Simulation summary

LiPbLaCl₆ (space group P3, no. 143) / DD-RSH-CAM with spin-orbit coupling / calculated energy by which the lowest direct gap exceeds the band gap with the DD-RSH-CAM functional: 0.44 eV
Zn2Si2As3P (space group Fmm2) / r2SCAN+D4 / minimum VB1–VB2 splitting over states near the VBM: 0.13 eV / m_h* along the lightest direction: 0.13 m_e / maximum eigenvalue of the hole effective-mass tensor: 5.41 m_e / VB1–VB2 splitting at the VBM: 0.18 eV / average effective mass of the heavier carrier: 0.29 m_e / electron–hole directional contrast: 19.2
Tl₂BaS₂ (space group R3̄m, no. 166), carriers: holes / a calculation of masses (PBEsol's bands fitted to HSE06's, with spin-orbit coupling) / assured valence-band Fermi surface complexity factor N_v*K* from HSE06: 0.9 / minimum vertical separation between the two highest valence bands near the VBM (HSE06): 1.23 eV
SiHI (space group P2₁/m, no. 11), temperature: 300, carriers: holes, doping: 19 / derived from HSE06 and from r2SCAN's bands with HSE06's correction to the gap (with spin-orbit coupling) / calculated fundamental gap including spin–orbit effects: 2.14 eV
LiPd (space group P-6m2), pair: Li Pd / PET-MAD, in a cluster expansion on structures that the potential relaxed and DFT didn't / order–disorder T_c (MLIP cluster expansion): 1430 K / T for full site disorder (MLIP-based CE): 1570 K / antisite fraction at 1000 K from an MLIP-based cluster expansion: 1.7 % / E_ord (MLIP-CE): 101 meV/atom
BiBr2Cl (space group Pnma) / HSE06 hybrid DFT / calculated smallest direct gap: 3.75 eV
VOBr2 (space group Immm) / r2SCAN+rVV10 / E_form: -1.61 eV/atom
ordered LiI₀.₅Br₀.₅ (space group Pna2₁, no. 33) / r2SCAN+rVV10 / ε_s: 4.8